Calculated properties

ZnSiN$_{2}$ (zinc silicon nitride) in R$\bar{3}$m, rhombohedral, P = 2 GPa by r²SCAN → theoretical bandgap 2.93 eV